Relaxed structures from a DFT study of the gas-phase ligand exchange MoH(O)2Br + AlH3 → MoH2(O)2 + AlH2Br

They can include metastable forms and fragments. Learned potentials proposed many of the starting structures.

The products' complex (1 Al, 1 Br, 4 H, 1 Mo and 2 O atoms, singlet), relaxed in ωB97X-D3(BJ):
9
pbc="F F F"
Mo 0.451 -1.052 0.438
Br 1.231 0.525 -1.368
H -0.42 -2.458 0.219
O -0.698 0.222 0.986
O 1.757 -1.587 1.307
Al -0.692 1.674 -0.086
H -0.008 2.925 0.584
H -1.886 1.708 -1.116
H 0.266 -1.956 -0.964

An intermediate (1 Al, 1 Br, 4 H, 1 Mo and 2 O atoms, singlet), relaxed in ωB97X-D3(BJ):
9
pbc="F F F"
Mo 0.472 0.58 -1.031
Br -0.525 2.75 -1.515
H 0.005 -0.941 -1.503
O 2.022 0.497 -1.584
O 0.064 0.134 0.715
Al -0.396 -0.831 2.055
H -0.438 -2.389 1.831
H -0.728 -0.069 3.391
H -0.476 0.268 -2.36

The reactants' complex (1 Al, 1 Br, 4 H, 1 Mo and 2 O atoms, singlet), relaxed in ωB97X-D3(BJ):
9
pbc="F F F"
Mo 0.927 -0.6 0.511
Br 0.794 0.515 2.615
H 0.119 -2.04 0.199
O 0.816 0.369 -0.924
O 2.405 -1.372 0.542
Al -1.043 0.837 -0.885
H -1.204 2.343 -0.441
H -1.772 0.149 -2.104
H -1.042 -0.202 0.487
